Calculated properties

| formula | space group | case | functional | result |
|---|---|---|---|---|
| B2 W0.5Mo0.5 | - | P4/mmm symmetry prior to optimization | GGA-PBEsol | volume 15.5 Å³/atom |
| In2AlP2As | P3m1 | - | PBE+D3 | bulk modulus 64 GPa |
| Cs2BaZrS4 | P-3m1 | - | r²SCAN | calculated band gap 0.00 eV |
| 6H-SiC | P63mc | started as P63mc (form 1) | GGA-PBE | energy relative to the P3m1 structure -0.34 meV/atom |
| LaSb2As3 | P-6m2 | +0.75% biaxial strain in the (10-10) plane | r²SCAN | energy relative to the unstrained cell 0.948 meV/atom; mean in-plane stress, positive in tension 0.839 GPa |
| Si2CGe | P-4m2 | +2% equibiaxial strain in (001), other strain components zero | GFN1-xTB (tight binding) | density of states within about 0.2 eV of the Fermi level 0.078 states/eV per atom; energy relative to the unstrained cell 11.19 meV/atom; mean in-plane stress, positive in tension 5.334 GPa |
| hexagonal BN | - | - | rev-vdW-DF2 | mean electron mass 0.52 m_e |
| TaLuO4 | Cmmm | - | GGA-PBE | hole mass (harmonic mean over directions) 2.248 m_e; shear modulus (Hill average) 88.96 GPa; Young's modulus (Hill average) 230.0 GPa |
| SnHfO4 | Cmmm | under biaxial strain of +3% in the (001) plane | GGA-PBEsol | energy relative to the unstrained cell 21.86 meV/atom; mean in-plane stress, positive in tension 9.381 GPa |
| Sc2Ca2O5 | Ima2 | - | GGA-PBE | volume 13.9 Å³/atom |
| SrAg4AsBi | R3m | - | GGA-PBEsol | volume 21.9 Å³/atom |
| Ga2PAs | P3m1 | - | PBE+D3(BJ) | lowest optical phonon at the zone centre (negative if imaginary) 65.95 cm⁻¹ |